First-principles data

* (111)-oriented silver chromate surface (Fddd), NM calculation: r2SCAN specific surface energy 0.39 J m-2
* RhTi3V4S14 (P3): r2SCAN average volume per atom 17.9 Å³ per atom
* Ta3NbNi2 (Cmmm), (112) surface, no spin: r2SCAN workfunction 4.20 eV
* Sr₂ThSi₄O₁₂ (P4/nbm), neutral v_Sr: r2SCAN change in net spin moment caused by a single vacancy 0.00 Bohr magnetons
* Ta₄Ni₄₈Ge₁₂C (P4mm), NM calculation: r2SCAN formation enthalpy -0.23 eV/atom
* Li₂NiSn (F4̄3m): r2SCAN+rVV10 formation enthalpy -0.32 eV/atom
* LaY2N3 (P4/nmm): r2SCAN average volume per atom 16.1 Å³ per atom
* (001)-oriented SiB₄CP₄ surface (Cm): r2SCAN+rVV10 (remark: may be polar) specific surface energy 2.63 J m-2
* ZnSc4In2SnS12 (P21): r2SCAN bulk modulus K 31 GPa
* CaBe₂P₂ (P3̄m1): r2SCAN+rVV10 formation enthalpy -0.87 eV/atom
* BaIrTe₂ (P4/nmm): PBEsol magnetization M 0.00 μ_B/atom
* Sc2Fe3Co (P63/mmc): r2SCAN average formation energy E_f for a vacancy set 2.86 eV
* Ca4ScGaAl2O10 (P21/c): PBEsol density 3.71 g/cm3, signed distance to the hull of all other phases (positive above) 36 meV atom⁻¹
* Rb₉Sc₈O₁₆ (Pmm2): r2SCAN+rVV10 magnetization M 0.00 μ_B/atom
* Sr3Ta4O12F2 (R-3m): r2SCAN shear modulus μ 98 GPa, modulus of elasticity 240 GPa
* (112)-oriented titanium disilicide surface (I4₁/amd): r2SCAN specific surface energy 1.68 J m-2
* Gd₁₆VSi₇O₄₀ (P1): r2SCAN average volume per atom 13.1 Å³ per atom
* 2H ε-gallium selenide, element: Ga: r2SCAN average screening contribution to the Ga 2p3/2 shift 0.89 eV
* Ru₂O₅ (P4₂/mnm): a learned potential, on slabs that it relaxed and DFT didn't ⟨γ⟩_Wulff (MLIP-relaxed slabs, not DFT-relaxed) 0.74 J m-2, relative area of the predominant {hkl} family on the equilibrium crystal shape (ECS), from MLIP-optimized slabs without DFT reoptimization 69 %, equilibrium morphology flatness from MLFF-optimised slabs without DFT re-optimisation 1, equilibrium morphology elongation (slabs optimised with an ML potential, not with DFT) 2.11, equilibrium morphology sphericity (slabs optimised by ML potential, not by DFT) 0.83
* (010)-oriented ZrGa surface (Cmcm): r2SCAN specific surface energy 1.52 J m-2
* Ta₅C₃N (Cm), Cu at infinite dilution: r2SCAN enthalpy of solution of Cu 2.18 eV, heat of solution of copper at its solubility limit 2.18 eV, Cu solute misfit volume ΔV 0.1 Å^3, excess of the dissolution enthalpy at saturation over its element-referenced value 0.00 eV
* Sm₂RhSi (Amm2): r2SCAN (remark: 4f moments left out) magnetization M 0.00 μ_B/atom
* MoNiPt (Pmmn): r2SCAN (remark: with spin-orbit coupling) signed distance to the hull of all other phases (positive above) 54 meV atom⁻¹
* Ce₂ZrO₆ (Ccce): r2SCAN computed band gap 2.28 eV